ωB97M-V//ωB97X-D3(BJ) gives gaseous RuF6 (name: ruthenium hexafluoride) a F 2p contribution to the orbital from which the electron is removed in vertical ionisation of 51 %, a Ru 4d contribution to the orbital from which the electron is removed in vertical ionisation of 46 % and a √⟨r²⟩ of the orbital emptied upon vertical ionization of 1.4 Å.
ωB97M-V//ωB97X-D3(BJ) gives gaseous CF3SF5 (name: trifluoromethylsulfur pentafluoride) a F 2p contribution to the orbital from which the electron is removed in vertical ionisation of 69 %, a C 2p contribution to the orbital from which the electron is removed in vertical ionisation of 10 %, a S 3p contribution to the orbital from which the electron is removed in vertical ionisation of 8 %, a C 2s contribution to the orbital from which the electron is removed in vertical ionisation of 5 %, a share of the vertical-ionization hole orbital not accounted for by the isolated atoms' occupied shells of 5 % and a √⟨r²⟩ of the orbital emptied upon vertical ionization of 1.7 Å.
ωB97M-V//ωB97X-D3(BJ) predicts that gaseous BrF5 (name: bromine pentafluoride) has a F 2p contribution to the orbital from which the electron is removed in vertical ionisation of 73 %, a Br 4p contribution to the orbital from which the electron is removed in vertical ionisation of 13 %, a Br 4s contribution to the orbital from which the electron is removed in vertical ionisation of 12 % and a √⟨r²⟩ of the orbital emptied upon vertical ionization of 1.7 Å.
ωB97M-V//ωB97X-D3(BJ) predicts that gaseous MgF2 (name: magnesium difluoride) has a F 2p contribution to the orbital from which the electron is removed in vertical ionisation of 99 % and a √⟨r²⟩ of the orbital emptied upon vertical ionization of 1.9 Å.
ωB97M-V//ωB97X-D3(BJ) gives gaseous Ti(CF3)(OMe)3 (name: trimethoxo(trifluoromethyl)titanium) a F 2p contribution to the orbital from which the electron is removed in vertical ionisation of 37 %, a C 2p contribution to the orbital from which the electron is removed in vertical ionisation of 23 %, a Ti 3d contribution to the orbital from which the electron is removed in vertical ionisation of 17 %, a C 2s contribution to the orbital from which the electron is removed in vertical ionisation of 12 %, a share of the vertical-ionization hole orbital not accounted for by the isolated atoms' occupied shells of 5 % and a √⟨r²⟩ of the orbital emptied upon vertical ionization of 1.5 Å.
ωB97M-V//ωB97X-D3(BJ) gives gaseous LiF (name: lithium fluoride) a F 2p contribution to the orbital from which the electron is removed in vertical ionisation of 98 % and a √⟨r²⟩ of the orbital emptied upon vertical ionization of 0.8 Å.
ωB97M-V//ωB97X-D3(BJ) gives gaseous IF5 (name: iodine pentafluoride) a F 2p contribution to the orbital from which the electron is removed in vertical ionisation of 66 %, an I 5s contribution to the orbital from which the electron is removed in vertical ionisation of 16 %, an I 5p contribution to the orbital from which the electron is removed in vertical ionisation of 16 % and a √⟨r²⟩ of the orbital emptied upon vertical ionization of 1.8 Å.
ωB97M-V//ωB97X-D3(BJ) gives gaseous HfF4 (name: hafnium tetrafluoride) a F 2p contribution to the orbital from which the electron is removed in vertical ionisation of 99 % and a √⟨r²⟩ of the orbital emptied upon vertical ionization of 2.0 Å.
ωB97M-V//ωB97X-D3(BJ) gives gaseous BF3 (name: boron trifluoride) a F 2p contribution to the orbital from which the electron is removed in vertical ionisation of 100 % and a √⟨r²⟩ of the orbital emptied upon vertical ionization of 1.5 Å.
ωB97M-V//ωB97X-D3(BJ) predicts that gaseous AuF2 (name: gold difluoride) (remark: not a one-electron transition, so may not be a spectrum's first strong band) has a F 2p contribution to the orbital from which the electron is removed in vertical ionisation of 62 %, an Au 5d contribution to the orbital from which the electron is removed in vertical ionisation of 38 % and a √⟨r²⟩ of the orbital emptied upon vertical ionization of 1.7 Å.
ωB97M-V//ωB97X-D3(BJ) predicts that gaseous SF4Br (name: bromotetrafluorosulfur) (remark: a species has a lower, rearranged form) has a F 2p contribution to the orbital from which the electron is removed in vertical ionisation of 50 %, a S 3p contribution to the orbital from which the electron is removed in vertical ionisation of 24 %, a S 3s contribution to the orbital from which the electron is removed in vertical ionisation of 21 %, a share of the vertical-ionization hole orbital not accounted for by the isolated atoms' occupied shells of 4 % and a √⟨r²⟩ of the orbital emptied upon vertical ionization of 1.5 Å.
ωB97M-V//ωB97X-D3(BJ) gives gaseous SOF3 (name: trifluorooxosulfur) a F 2p contribution to the orbital from which the electron is removed in vertical ionisation of 40 %, a S 3s contribution to the orbital from which the electron is removed in vertical ionisation of 21 %, a S 3p contribution to the orbital from which the electron is removed in vertical ionisation of 20 %, an O 2p contribution to the orbital from which the electron is removed in vertical ionisation of 15 %, a share of the vertical-ionization hole orbital not accounted for by the isolated atoms' occupied shells of 4 % and a √⟨r²⟩ of the orbital emptied upon vertical ionization of 1.5 Å.